DFT results

| Formula | System | Functional | Remark | net growth per cycle (GPC) of Rh at 400 °C [atoms/nm²] |
|---|---|---|---|---|
| RhF₆/CH₃CH₂OH thermal ALD process for Rh on Rh(111) | doses: 10 Pa for 2 s then 100 Pa for 10 s, with 5 s purges | a mean-field microkinetic model on RPBE//rev-vdW-DF2 (worse than guessing on published processes) | this model missed its lab check; saturation is unsure, as dense layers rebuild the surface; etching; that may be false, as this functional puts deposition too far uphill; etching may be this functional's error | -1.3 |